Within rev-vdW-DF2//r²SCAN+rVV10, the reaction O-H* + Hf(OtBu)4 → O-Hf(OtBu)3* + tBuOH (Hf(OtBu)4 = tetrakis(tert-butoxo)hafnium) at a full inhibitor layer of acetic acid (bound by AcOH + OH* → C2H3O2* + H2O; 6.7 per nm²), less one molecule per cell, on amorphous HfO2 with 6.7 OH per nm² (1.19 nm² cell) (remark: not checked against measurements; a higher saddle may lie on the way; a surface atom is drawn up, over an unknown barrier; an unconfirmed saddle; crowded by its periodic images; one patch of a glass that a learned potential made) is found to have an activation energy from the adsorbed state of 1.33 eV.

HCl adsorption on NH2- and H-covered Si(100)-2×1, one NH2 and one H per dimer, all NH2 on the same side of the row (associative (non-dissociative) adsorption at 0.85 nm⁻²) was studied in rev-vdW-DF2//r²SCAN+rVV10 (remark: not checked against measurements; at best metastable, as a reacted form is lower in r2SCAN+rVV10), where its adsorption energy E_ads (negative = exothermic) equals -0.24 eV.

The reaction [C2H5O]* + Ru(tmm)(CO)3 → [C2H5O]Ru(tmm)(CO)2* + CO (Ru(tmm)(CO)3 = tricarbonyl(trimethylenemethane)ruthenium) at a full inhibitor layer of ethanol (bound by EtOH + OH* → C2H5O* + H2O; 5.6 per nm²), less one molecule per cell, on Cu2O(100) with 5.6 bridging OH per nm² (a model of copper's native oxide) (1.43 nm² cell, gas at 10 Pa) was studied in transition-state theory on HSE06-D3(BJ)//r²SCAN+rVV10 (remark: not checked against measurements; a higher saddle may lie on the way; a surface atom is drawn up, over an unknown barrier; an unconfirmed saddle; with estimated vibrations), where its log10 of the forward rate constant from the adsorbed state (s⁻¹) at 250 °C equals -21.0.

the gas-phase dissociation C2F3Br⁻ → C2F3 + Br⁻ (parent molecule: bromotrifluoroethylene) was studied in ωB97M-V//ωB97X-D3(BJ) (remark: not checked against measurements), where its reaction energy for dissociation at 0 K equals 0.88 eV.